Computed values

[r²SCAN] amorphous gallium-zinc oxide (2:1 Ga:Zn), O atom (bonded to 2 Ga and 1 Zn at 1.85 to 1.95 Å), defect-free, quenched sample 4 (remark: such values missed their lab check; a learned potential made the glass): ¹⁷O quadrupole coupling constant (C_Q) = 5.86 MHz, quadrupole asymmetry parameter η = 0.54
[HISS] intact Ga–O bond near the interface of amorphous SiO2 on a β-Ga2O3(-201) substrate, 0.0 Å into the β-Ga2O3 from interface 1, total charge 0, reaction: Ga-O + NH3 → Ga-NH2 + H-O (remark: one path at one site in one model; an end point may not be fully relaxed; not checked against measurements): FS energy referenced to the separated reactants, neutral site and gas-phase NH3 = 0.79 eV
[r²SCAN on HSE06 geometries] α-alumina, defect pair of a C-on-Al substitution and a Cl-on-O substitution, charge +1, spin 1/2, about C1 symmetry, nucleus: C with 3 O at 1.35 to 1.41 Å, part of the defect and with the most spin: net spin within the atom's Voronoi cell = 0.697 electrons
[HSE06] wurtzite aluminum nitride, defect pair of a Ca-on-Al substitution and a Zr-on-Al substitution, charge -1, spin 1/2, about Cs symmetry, nucleus: N with 2 Al at 1.81 Å, 1 Zr at 2.09 Å and 1 Ca at 2.21 Å, 2.09 Å from the atom with the most spin: ¹⁴N isotropic hyperfine coupling constant = -0.95 MHz, nitrogen-14 anisotropic hyperfine parameter (A∥ − a)/2 = 1.78 MHz, ¹⁴N nuclear quadrupole coupling constant = -1.08 MHz, η = 0.69, net spin within the atom's Voronoi cell = 0.050 electrons, p-projected spin magnetization within the atom's PAW sphere = 0.012 electrons
[HISS] rutile germanium dioxide (space group No. 136), As-on-Ge substitution, net spin 1 μB at charge 0 and 0 μB at charge -1 (remark: one charge is never the lowest (negative U)): configuration coordinate displacement ΔQ for the 0/-1 transition = 1.37 amu^½ Å, maximum ionic displacement between the 0 and -1 charge states = 0.12 Å
[r²SCAN+rVV10] 1T-hafnium disulfide (space group No. 164), Er-on-Hf substitution: Q_Bader(Er), q = -1 = 1.90 e
[HSE06] 4H-silicon carbide, defect pair of a S-on-C substitution and a C self-interstitial, on the hexagonal site of C, net spin 0 μB at charge +2 and 1 μB at charge +1 (remark: it has rearranged away from the named sites; the pair isn't bound at some charges; such energies were too low in their lab check): vertical transition energy for radiative electron capture, initial charge state +2 = 1.30 eV, optical ionization energy (vertical) for electron detrapping from charge +1 = 2.84 eV, vertical optical emission energy, defect to valence band, charge +1 before capture = 0.30 eV, optical ionization energy (vertical) for hole detrapping from charge +2 = 1.84 eV
[PBEsol on HSE06 geometries] tetragonal SrTiO3 (space group I4/mcm), W on Ti's site, charge +1, spin 1/2, about C1 symmetry, nucleus: Ti with 6 O at 1.88 to 2.03 Å, 3.95 Å from the atom with the most spin (remark: some of the distortion may be the host's own): net spin within the atom's Voronoi cell = 0.067 electrons